{"compound": "Si: silicon with 1 B and 2 O added, and 2 Si removed, in charge state −1, structure 7c752b", "method": "PBEsol", "energy from the start [eV]": 0.29}